Calculated properties

Task: estimate the ωB97M-V/SMD//B3LYP-D4 with no outer waters result for [La(C5H7O2)(OH)(H2O)4]⁺ dissolved in water (distorted pentagonal bipyramidal, singlet, ligand bound by 2 carbonyl O; ligand, in any protonation state: acetylacetonate).
Answer: Wiberg bond order from La to the ligand's carbonyl O 0.36, Wiberg bond order from La to hydroxide 0.74, lowest Wiberg bond order from La to water 0.21 and highest Wiberg bond order from La to water 0.24